First-principles data

crystal  space group  case  functional  result
Nb$_4$GaC$_2$P  No. 187  -  DFT-HSE06  density of electronic states g(E) within roughly 0.2 eV on either side of the Fermi level 0.317 states/eV per atom
SnPbGe$_2$  No. 115  -  DFT-PBEsol  density of electronic states g(E) within roughly 0.2 eV on either side of the Fermi level 0.114 states/eV per atom; polycrystalline shear modulus in the Voigt-Reuss-Hill approximation 23.24 GPa; aggregate Young's modulus Y (VRH) 59.74 GPa; C$_{11}$ 80.09 GPa; C$_{12}$ 23.60 GPa; C$_{13}$ 35.62 GPa
V$_4$NiPd  No. 65  +3% biaxial strain in the (001) plane, other dimensions held  r2SCAN+rVV10  density of electronic states g(E) within roughly 0.2 eV on either side of the Fermi level 1.086 states/eV per atom; energy relative to the unstrained structure 30.75 meV/atom; mean biaxial stress (tension positive) 11.78 GPa
CsVSe$_2$  No. 15  -  vdW-DF-cx  density of electronic states g(E) within roughly 0.2 eV on either side of the Fermi level 0.615 states/eV per atom; spin polarisation near the Fermi level -58.30 %; largest atomic spin magnetic moment 0.567 Bohr magnetons
CGeSi  No. 12  -  vdW-DF-cx  density of electronic states g(E) within roughly 0.2 eV on either side of the Fermi level 0.062 states/eV per atom
WIr$_5$  No. 65  -  OFR2  density of electronic states g(E) within roughly 0.2 eV on either side of the Fermi level 0.644 states/eV per atom
TaWMo$_2$N$_4$  No. 164  at 3 GPa  DFT-HSE06  density of electronic states g(E) within roughly 0.2 eV on either side of the Fermi level 0.271 states/eV per atom
LaAgAu$_2$  No. 139  -  DFT (LDA)  density of electronic states g(E) within roughly 0.2 eV on either side of the Fermi level 0.420 states/eV per atom; average Fermi velocity 6.865 10⁵ m/s